Computed values

Q: What does hybrid DFT (HSE06) give for a complex of a vacant In site and a Mg dopant on an In site in c-indium(III) oxide (charge 0, spin 1, on the In site with 6 O at a mean 2.18 Å and the In site with 6 O at a mean 2.19 Å, about C1 symmetry, nucleus: In with 5 O at 2.09 to 2.16 Å, 2.97 Å from the atom with the most spin) (remark: the isotropic part lacks core polarization)?
A: The A_iso(¹¹⁵In) is -9.04 MHz and the anisotropic ¹¹⁵In hyperfine interaction constant b (A∥ = a + 2b) is 0.72 MHz.

Task: estimate the DD-PBE0 on HSE06 geometries result for a complex of F at an interstitial site and a Mg dopant on a Zn site in IGZO (No. 10) (Ga and Zn ordered in rows, charge 0, spin 1/2, about C1 symmetry, nucleus: In with 6 O at 2.16 to 2.23 Å, 5.09 Å from the atom with the most spin) (remark: a lower, rearranged state exists; the isotropic part lacks core polarization).
Answer: A_iso(¹¹⁵In) -6.46 MHz and anisotropic ¹¹⁵In hyperfine interaction constant b (A∥ = a + 2b) -0.14 MHz